Simulation summary

With r²SCAN, we obtain for Ti3GaO [Cmcm] a density of 5.67 g/cm³, an energy above competing phases of -21 meV/atom, a cohesive energy of 5.39 eV/atom and a states at Fermi level of 0.65 per eV per atom.

Calculations on monoclinic V$_2$Zr$_2$C$_3$ [C2/m, no. 12] with r²SCAN yield a density of 6.12 g/cm³, an energy above competing phases of 4 meV/atom, a cohesive energy of 7.04 eV/atom and a states at Fermi level of 0.40 per eV per atom.

With r²SCAN, we obtain for Li6ZnO4 [P42/nmc] a density of 2.91 g/cm³, an energy above competing phases of -10 meV/atom and a cohesive energy of 3.96 eV/atom.

With r²SCAN, we obtain for hexagonal Sn$_3$Pr$_5$ [P6$_3$/mcm, no. 193] a density of 6.67 g/cm³, an energy above competing phases of -23 meV/atom and a states at Fermi level of 0.72 per eV per atom.

With r²SCAN, we obtain for hexagonal Ti$_4$SiC$_2$ [P6$_3$/mmc, no. 194] a density of 4.44 g/cm³, an energy above competing phases of 130 meV/atom, a cohesive energy of 6.31 eV/atom and a states at Fermi level of 0.48 per eV per atom.

Calculations on triclinic Fe$_2$P$_2$O$_7$ (ferrous pyrophosphate) [P$\bar{1}$, no. 2] with r2SCAN+U yield a density of 3.85 g/cm³ and an energy above competing phases of -16 meV/atom.

With r2SCAN+U, we obtain for Fe5(PO4)4 [P-1] a density of 3.59 g/cm³ and an energy above competing phases of 20 meV/atom.

With r2SCAN+U, we obtain for Li4V3OF11 [P1] a density of 3.41 g/cm³ and an energy above competing phases of 36 meV/atom.